Zr8C3N4 (C2/m) / r²SCAN, from the Fermi surface / average plasma frequency 3.58 eV
CaF2 (Pnma) / r2SCAN / calculated Eg 8.7 eV [lab value: CaF2 (Fm-3m): band gap = 12.2 eV]
FeMn3(100) (Immm) / r2SCAN / work function 3.8 eV
Ga2ZnGeN4 (I-42m) / BSE on r²SCAN / nitrogen K-edge XANES linear dichroic signal 0.55 Mb / Bethe-Salpeter exciton binding energy Eb of the first N 1s absorption peak -2.0 eV
Bi5Pd3Sr2 (Ibam) / r²SCAN+rVV10 / cell volume per atom 27 Å^3/atom
AuTc5Zr6 (Immm) / the Boltzmann equation for a metal (r²SCAN, scaled by Ziman's formula, with PBEsol's spin-orbit correction) / phonon-limited resistivity at 77 K from the Ziman formula (r2SCAN, including any spin-orbit correction) 2.23 uOhm cm
ZnPtSr(101) (Pnma) / r2SCAN / work function 2.4 eV
SnTi2Hf (Cmcm) / r2SCAN / theoretical density 8.49 g/cc / decomposition energy (negative if stable) -11 meV atom⁻¹ / E_coh 5.09 eV/atom / density of states at the Fermi level 0.36 per eV per atom